- Ti2InC MAX phase, ε_biax = +1.2% in the (10-10) plane: PET-OMat-S (machine-learned potential) mean atomic volume 15 Å3/atom
- La3Hf2ScGa6 (Cmmm): vdW-DF2 density of states within about 0.4 eV of the Fermi energy 0.871 states/eV per atom